Task: estimate the LAK on r2SCAN geometries result for an O atom (bonded to 2 In and 2 Ga; 2.46 Å from the defect) at an O vacancy (charge 0; the missing O was bonded to 1 In and 2 Ga; nearest metals Ga at 1.3 Å, Ga at 1.7 Å, In at 2.5 Å, Ga at 3.1 Å and Ga at 3.4 Å) in a-InGaZnO (In:Ga:Zn = 1:4:1) (remark: such values missed their lab check; a learned potential made the glass).
Answer: ¹⁷O NMR quadrupolar coupling parameter C_Q -2.26 MHz

Q: What does HSE06 ΔSCF on r2SCAN geometries give for an O atom (of a hydroxyl; neighbours In at 2.13 Å (which has 5 O), In at 2.17 Å (6 O); H at 0.985 Å; 0.98 Å from the defect) at an O vacancy holding two H (charge 0; as one H on metal and a hydroxyl; the missing O was bonded to 3 In; nearest metals In at 2.0 Å, In at 2.1 Å, In at 2.3 Å, Zn at 3.0 Å and Zn at 3.2 Å) in InGaZnO4 (amorphous) (remark: a learned potential made the glass; it may ionize in a larger cell; includes a lasting rearrangement of the glass)?
A: The O 1s core-level binding energy shift relative to the O average in the defect-free film is 1.10 eV.